Simulation summary

* Ba4Sr2Pd (space group C2/m): r2SCAN meta-GGA bulk modulus 11 GPa
* AcMnTeO6 (space group Cc, no. 9): r2SCAN+U shifted to the HSE06 gap refractive index extrapolated to infinite wavelength 1.91, optical dielectric constant 3.66, refractive index at a wavelength of 589 nm 1.96, long-wavelength birefringence 0.095, birefringence Δn at 589 nm 0.116, Abbe number V_d 23
* Ba6PtSb2N (space group P21/c): r2SCAN+rVV10 DOS(E_F) 0.29 per eV per atom
* Sc3Cu2Ge4 (scandium copper germanide) (space group C2/m, no. 12): r2SCAN meta-GGA C44 54.0 GPa, C55 46.5 GPa, C66 79.6 GPa, C15 -7.4 GPa, C25 11.8 GPa, C35 -16.8 GPa
* intermetallic FePt6Cu (space group P4/mmm, no. 123): r2SCAN meta-GGA (remark: metallic, and in good metals electrons carry most of the heat) B/G 2.89, longitudinal sound velocity 4.42 km s⁻¹, speed of sound (transverse waves) 2.15 km s⁻¹, Debye sound velocity v_D 2.42 km s⁻¹, θ_Debye 295 K, lower limit of lattice thermal conductivity 0.82 W/mK
* Li4DyEr3S8 (lithium dysprosium erbium sulfide) (space group R-3m, no. 166): r2SCAN shifted to the HSE06 gap n(E ⊥ c) at 589 nm 2.48, refractive index along the c axis at 589 nm 2.36
* iseite (Mn2Mo3O8): r2SCAN+U bulk modulus 173 GPa
* intermetallic Ca5Pt3 (space group I4/mcm, no. 140): r2SCAN meta-GGA (remark: elastically unstable) density 6.74 g cm⁻³